First-principles data

formula	symmetry	case	theory	remark	result
4H-silicon carbide	-	complex formed by sulfur substituting for carbon and boron substituting for silicon, 4H polytype, charge 0, spin 1/2, on the hexagonal site of C and the hexagonal site of Si, about Cs symmetry, nucleus: Si with 4 C at 1.88 to 1.90 Å, 2.83 Å from the atom with the most spin	PBEsol on HSE06 geometries	the cell is far too small for this state; sensitive to the k-mesh	∫(ρ↑ − ρ↓) dV over the atom's Voronoi cell 0.039 electrons
ordered Hf₀.₅Zr₀.₅O₂	Pc, No. 7	complex formed by tungsten substituting for hafnium and magnesium substituting for hafnium, polar orthorhombic phase, Hf and Zr in alternate (001) planes, charge +1, spin 1/2, about C1 symmetry, nucleus: Hf with 7 O at 2.02 to 2.28 Å, 2.28 Å from the atom with the most spin	PBEsol on HSE06 geometries	-	∫(ρ↑ − ρ↓) dV over the atom's Voronoi cell -0.010 electrons
m-hafnia	-	complex formed by yttrium substituting for hafnium and niobium substituting for hafnium, charge +1, spin 1/2, about C1 symmetry, nucleus: Nb with 7 O at 1.88 to 2.24 Å, part of the defect, 3.71 Å from the atom with the most spin	HSE06	-	∫(ρ↑ − ρ↓) dV over the atom's Voronoi cell -0.001 electrons; d-orbital spin population in the atom's PAW sphere -0.001 electrons
diamond cubic Si	Fd-3m	Ga on Si's site next to interstitial Ni, charge 0, spin 1/2, about Cs symmetry, nucleus: Ni with 5 Si at 2.31 to 2.36 Å and 1 Ga at 2.37 Å, part of the defect and with the most spin	PBEsol on HSE06 geometries	-	∫(ρ↑ − ρ↓) dV over the atom's Voronoi cell 0.152 electrons
monoclinic ZrO2	P21/c	Ti on Zr's site, charge -1, spin 1/2, about C1 symmetry, nucleus: Ti with 7 O at 2.03 to 2.34 Å, part of the defect and with the most spin	DD-PBE0 on HSE06 geometries	-	∫(ρ↑ − ρ↓) dV over the atom's Voronoi cell 0.896 electrons
alpha-aluminum oxide	R3̄c, No. 167	complex formed by zinc substituting for aluminum and yttrium substituting for aluminum, charge +1, spin 1, about C1 symmetry, nucleus: Y with 8 O at 2.07 to 3.03 Å, part of the defect, 3.09 Å from the atom with the most spin	PBEsol on HSE06 geometries	-	∫(ρ↑ − ρ↓) dV over the atom's Voronoi cell 0.012 electrons
cassiterite (tin dioxide)	-	yttrium substituting for tin, charge +1, spin 1, about C2v symmetry, nucleus: Sn with 6 O at 2.04 to 2.08 Å, 4.76 Å from the atom with the most spin, mean of 4 alike	r²SCAN on HSE06 geometries	-	∫(ρ↑ − ρ↓) dV over the atom's Voronoi cell 0.000 electrons